Computed values

- alumina (Al$_{2}$O$_{3}$) (space group No. 167), corundum-type structure, in tension along [10-10], other stresses relaxed: DFT (r2SCAN) (remark: this method missed its lab check) ideal tensile strength (first maximum of the true stress) 29.7 GPa, ideal strength normalized by Young's modulus 0.068
- gaseous RhOCl⁻, quartet, anion of: chlorooxorhodium: r2SCAN-D4//ωB97X-D3(BJ) (remark: the doublet is spin-contaminated, so the true gap may differ much) electronic energy of the doublet relative to the quartet 0.16 eV
- Si(100)(2×1)-H, one H atop each dimer atom, etch step (*Si)2SiF2 + HF(g) + H2O(g) → (*Si)SiF3 + *SiH + H2O(g) (HF breaking the Si-Si back bond, with H2O as the proton's relay; once the site has reacted with 1 HF), 1.18 nm² cell: ωB97M-V//r2SCAN+rVV10 with a CCSD(T) cluster correction (remark: not checked against measurements) co-adsorption energy of both molecules before reaction (negative if bound) -0.75 eV, ΔE (separated reactants → separated products) -1.27 eV, reaction energy from the separated reactants to the adsorbed products, before desorption -1.40 eV, product desorption energy 0.13 eV
- IGZO (InGaZnO$_{4}$) (space group No. 10), point defect Hg$_\text{Ga}$, with its cations ordered, net spin 0 μB at charge +1 and 1 μB at charge 0: r2SCAN + one-dimensional multiphonon theory with HSE06 coupling (remark: a lower electronic state was found; one charge would lose its carrier to a band; such values missed their lab check badly, and real capture can be far faster) direct multiphonon hole capture cross-section at 300 K, charge state 0 2.8e-20 cm²